Simulation summary

| formula | symmetry | system | method | remark | substitution energy E$_{sub}$ [eV] |
|---|---|---|---|---|---|
| Mg2HfZrN4 | P2/m | Bi substituting for Zr, 1 in 4 | SOGGA | - | 7.30 |
| orthorhombic lanthanum gallate | Pnma, no. 62 | point defect Ca$_\text{La}$, 1 out of 8 | DFT-HSE06 | doubtful: it includes the strain energy of another functional's geometry | 4.77 |
| bcc tantalum | - | point defect Co$_\text{Ta}$, 1 out of 32 | DFT-r2SCAN | doubtful | 0.23 |
| La$_6$IrTe$_2$ | P31m, no. 157 | point defect Cl$_\text{Te}$, 1 out of 6 | optPBE-vdW | doubtful: it includes the strain energy of another functional's geometry | 0.26 |
| Nb$_4$C$_2$SiGe | P$\bar{6}$m2, no. 187 | point defect N$_\text{C}$, 1 out of 8 | MACE-MPA-0 (machine-learned potential) | - | -0.33 |
| InGaPSb | P3m1, no. 156 | point defect As$_\text{Sb}$, 1 out of 9 | AM05 | doubtful: it includes the strain energy of another functional's geometry | -0.33 |
| Al3PAs2 | P63mc | Si substituting for As (site 1 of 2), 1 in 16 | DFT-HSE06 | doubtful: it includes the strain energy of another functional's geometry | 2.58 |
| CoCuSn$_4$ | P4/mmm, no. 123 | point defect Ni$_\text{Cu}$, 1 out of 4 | MS-PBEl | doubtful: it includes the strain energy of another functional's geometry | -0.71 |
| trirutile Ta$_2$VO$_6$ | - | point defect Lu$_\text{Ta}$, 1 out of 8 | DFT-PBEsol | not the ground state | -2.40 |
| LaCrO3 | R-3c | Pb substituting for La, 1 in 8 | DFT-PBEsol | - | 5.91 |
| sulfur (S) | P3$_2$, no. 145 | point defect Be$_\text{S}$ (site 1 of 2), 1 out of 27 | PBEsol+D3(BJ) | doubtful: it includes the strain energy of another functional's geometry | 0.34 |
| Ni$_2$Al$_9$ | P2$_1$/c, no. 14 | point defect Zn$_\text{Al}$ (site 5 of 5), 1 out of 36 | DFT-r2SCAN | - | 0.22 |
| Ga$_2$S$_2$Te | - | point defect Bi$_\text{Te}$ in a sheet, 1 out of 12 | DFT-r2SCAN | - | 0.10 |
| MoP2 | Cmc21 | Sb substituting for P (4-fold site), 1 in 24 | AM05 | doubtful: it includes the strain energy of another functional's geometry | 1.65 |
| aluminum phosphide (AlP) | P4$_2$/mnm, no. 136 | point defect Se$_\text{P}$, 1 out of 32 | GAM | doubtful | 0.99 |
| rutile tin dioxide | P4$_2$/mnm, no. 136 | point defect Ni$_\text{Sn}$, 1 out of 8 | TM | doubtful: it includes the strain energy of another functional's geometry | 4.49 |
| Mg$_2$RuH$_4$ | Cmcm, no. 63 | point defect Sr$_\text{Mg}$, 1 out of 16 | SOGGA | doubtful: it includes the strain energy of another functional's geometry | 0.32 |
| Cd$_2$Zn$_4$S$_3$Se$_3$ | Pm, no. 6 | point defect Hg$_\text{Zn}$ (site 1 of 4), 1 out of 8 | DFT-PBEsol | - | 1.11 |
| Ga$_7$P$_4$As$_3$ | Imm2, no. 44 | point defect Al$_\text{Ga}$ (next to 3 As and 1 P), 1 out of 14 | PET-OMAD-S (machine-learned potential) | - | -0.23 |
| La4Si2Sb | I-42d | Cu substituting for Si, 1 in 8 | DFT-PBEsol | - | 1.73 |
| In$_2$Ga$_5$P$_6$As | P1, no. 1 | point defect Sn$_\text{In}$ (next to 2 As and 2 P), 1 out of 4 | PET-OMat-S (machine-learned potential) | - | 0.55 |
| hexagonal yttrium indium oxide | P6$_3$cm, no. 185 | point defect Ge$_\text{O}$ (site 3 of 4), 1 out of 18 | DFT (LDA) | doubtful: it includes the strain energy of another functional's geometry | 8.87 |
| Rh$_3$NiZn$_4$ | P4/mmm, no. 123 | point defect Ir$_\text{Rh}$ (8-fold site), 1 out of 12 | TM | doubtful: it includes the strain energy of another functional's geometry | 0.52 |
| Hf$_3$GeCN | P$\bar{3}$m1, no. 164 | point defect Si$_\text{Ge}$, 1 out of 6 | DFT-PBEsol | - | 0.08 |